Computed values

Q: What does DFT-PBEsol give for the (10-10) surface of MgScNi [P-62m] (12.1 Å film)?
A: The work function is 3.5 eV.

Q: What does DFT-r2SCAN give for CoSbO4 [#15]?
A: The volume is 12 Å³/atom.

Q: What does DFT-r2SCAN give for a Ti4Fe5Ga(110) slab [#123] (6.2 Å thin film) (remark: doubtful)?
A: The surface energy is 2.1 J/m2.

Q: What does DFT-r2SCAN give for the point defect Hf_Sc in ScNbAs [#129] (substituted fraction x = 1/8)?
A: The substitution energy is 0.5 eV.

Q: What does r2SCAN+SOC give for a Ta4C2SbAs(11-20) slab [#187] (8.3 Å thin film) (remark: doubtful: it includes the strain energy of another functional's geometry)?
A: The surface energy is 2.1 J/m2.

Q: What does r2SCAN+D3(BJ) give for the point defect Al_Rh^{×} in RhCu2Al3 [#164] (periodic cell with 36 atoms)?
A: The density of states within about 0.4 eV of the Fermi level is 0.237 states/eV per atom.

Task: estimate the vdW-DF3-opt1 result for Cs6Na2Pb7Sb [#1] (dopants on mutually distant sites).
Answer: calculated widest gap near the Fermi level 0.203 eV and calculated gap between filled and empty levels 0.000 eV

Q: What does DFT-HSE06 give for the point defect Si_Ga (5-fold site) in SrPtGa3 [#15] (substituted fraction x = 1/18)?
A: The substitution energy is 0.0 eV.

Task: estimate the DFT-HSE06 result for HfFe5 [#216].
Answer: calculated band gap 0.0 eV

Task: estimate the DFT-PBEsol result for an Ag3AsS4(100) slab [#121] (8.4 Å thin film).
Answer: calculated smallest direct gap 0.654 eV

Task: estimate the DFT-r2SCAN result for a LiScSi2O6 clinopyroxene(001) slab [#15] (5.0 Å thin film).
Answer: ionization energy 6.4 eV

Q: What does DFT-PBEsol give for the point defect V_Ni^{×} in Sr2FeNiO6 [#225] (periodic cell with 40 atoms)?
A: The density of states within about 0.4 eV of the Fermi level is 0.703 states/eV per atom, the net spin moment of the cell is 16.91 μB and the largest spin moment on one atom is 2.493 μB.

Q: What does PET-OMAD-S (machine-learned potential) give for the point defect Nb_Ti (7-fold site) in Ti5Se4 [#87] (substituted fraction x = 1/15)?
A: The substitution energy is 0.7 eV.

Q: What does r2SCAN+rVV10 give for a neutral Hf vacancy in HfZrNi4 [F-43m] (24-atom cell, from the pure elements)?
A: The formation energy is 0.9 eV.

Task: estimate the optB88-vdW result for Ga substituting for Si (next to 3 Ge and 1 Si) in Ge3Si [C2] (1 in 6) (remark: doubtful: it includes the strain energy of another functional's geometry).
Answer: substitution energy 0.2 eV

Q: What does DFT-PBEsol give for a Nb4AgSnC2(11-20) slab [#187] (4.8 Å thin film)?
A: The surface energy is 2.3 J/m2.

Q: What does DFT-PBEsol give for a MgSnF6(11-20) slab [#148] (13.3 Å thin film)?
A: The electron affinity is 4.8 eV.

Q: What does DFT-r2SCAN give for a TiVMo2N4(11-20) slab [#156] (7.0 Å thin film)?
A: The mean distance to the nearest neighbour is 2.000 Å, the distance between the film's outermost nuclei is 5.619 Å and the shortest distance between two atoms is 1.885 Å.

Task: estimate the DFT (LDA) result for the (010) surface of Zn2SeTe [Cm] (10.4 Å film).
Answer: ionization energy 5.5 eV

Q: What does DFT-r2SCAN give for Hg6Zn3Cd3Se4Te8 [C2]?
A: The energy of mixing from Hg3Zn3Se2Te4 and Hg3Cd3Se2Te4 in the Pmm2 structure is -2.133 meV/atom.

Q: What does r2SCAN+SOC give for TaNb3Mo [#2] (remark: doubtful: it includes the strain energy of another functional's geometry)?
A: The formation energy is -0.1 eV/atom.

Q: What does DFT-r2SCAN give for a neutral P vacancy (next to 3 Ga and 1 In) in InGa2P3 [P2] (24-atom cell, from the pure elements)?
A: The formation energy is 3.0 eV.

Q: What does HSE12s give for the (11-20) surface of BaMgCu2 [R-3m] (6.8 Å film) (remark: doubtful: it includes the strain energy of another functional's geometry)?
A: The surface energy is 0.6 J/m2.

Task: estimate the DFT-PBEsol result for Ba3Rh3CuIr2Sn6 [#22] (remark: doubtful: it relaxed to a cell whose proportions differ from the given one's by over 8%).
Answer: volume 24 Å³/atom